DFT results

compound, method, remark, result
Ga/1T-PtS2 monolayer (single adatom), transition-state theory on rev-vdW-DF2 with r2SCAN+rVV10's prefactor, "the same calculation in r2SCAN+rVV10 missed its lab check on barriers; only a scale, as the barrier is under 3 kT", rate per path of hopping in the easiest direction (250 °C) 1.1e+11 s⁻¹; rate per path of hopping in the easiest direction (400 °C) 2.1e+11 s⁻¹
"O adatom on bare WC(0001), W-terminated", transition-state theory on r2SCAN+rVV10, this method missed its lab check on barriers, rate per path of hopping in the easiest direction (25 °C) 2.5e-05 s⁻¹; rate per path of hopping in the easiest direction (100 °C) 0.087 s⁻¹; rate per path of hopping in the easiest direction (250 °C) 980 s⁻¹; rate per path of hopping in the easiest direction (400 °C) 170000 s⁻¹
lone Mn ad-atom on Hf(0001), transition-state theory on PBEsol, "the same calculation in r2SCAN+rVV10 missed its lab check on barriers; the adatom is metastable, as it's lower once it enters or rearranges the surface; only a scale, as the barrier is under 3 kT", rate per path of hopping in the easiest direction (25 °C) 2.4e+11 s⁻¹; rate per path of hopping in the easiest direction (100 °C) 3.6e+11 s⁻¹; rate per path of hopping in the easiest direction (250 °C) 5.6e+11 s⁻¹; rate per path of hopping in the easiest direction (400 °C) 7.2e+11 s⁻¹
single Cu adatom on 1 ML pseudomorphic Co/Rh(111), transition-state theory on PBEsol, not checked against measurements; the added element's arrangement is assumed, rate per path of hopping in the easiest direction (25 °C) 5.1e+10 s⁻¹; rate per path of hopping in the easiest direction (100 °C) 1.1e+11 s⁻¹
isolated W atom adsorbed on 1L-WSe2 at +1.5% biaxial strain, transition-state theory on r2SCAN+rVV10, "this method missed its lab check on barriers; the adatom is metastable, as it's lower once it enters or rearranges the surface", rate per path of hopping in the easiest direction (25 °C) 6e+07 s⁻¹; rate per path of hopping in the easiest direction (100 °C) 5.8e+08 s⁻¹; rate per path of hopping in the easiest direction (250 °C) 7.9e+09 s⁻¹; rate per path of hopping in the easiest direction (400 °C) 3.3e+10 s⁻¹
single Co adatom on Ta(110) with Ti in a quarter of its top layer, transition-state theory on PBEsol, not checked against measurements; functionals disagree on its spin; the added element's arrangement is assumed, rate per path of hopping in the easiest direction (25 °C) 110 s⁻¹; rate per path of hopping in the easiest direction (100 °C) 12000 s⁻¹; rate per path of hopping in the easiest direction (250 °C) 2.7e+06 s⁻¹; rate per path of hopping in the easiest direction (400 °C) 5.4e+07 s⁻¹
one W atom adsorbed on the Ag(111) slab with an applied equibiaxial tensile strain of 3%, transition-state theory on PBEsol with r2SCAN+rVV10's prefactor, "not checked against measurements; only a scale, as the barrier is under 3 kT", rate per path of hopping in the easiest direction (25 °C) 4.7e+11 s⁻¹; rate per path of hopping in the easiest direction (100 °C) 5.6e+11 s⁻¹; rate per path of hopping in the easiest direction (250 °C) 6.8e+11 s⁻¹; rate per path of hopping in the easiest direction (400 °C) 7.5e+11 s⁻¹
one W atom adsorbed on two Zn monolayers grown pseudomorphically on Cu(111), transition-state theory on PBEsol with r2SCAN+rVV10's prefactor, "not checked against measurements; the adatom is metastable, as it's lower once it enters or rearranges the surface; functionals disagree on its spin; the added element's arrangement is assumed", rate per path of hopping in the easiest direction (25 °C) 0.00030 s⁻¹; rate per path of hopping in the easiest direction (100 °C) 0.54 s⁻¹; rate per path of hopping in the easiest direction (250 °C) 2800 s⁻¹; rate per path of hopping in the easiest direction (400 °C) 320000 s⁻¹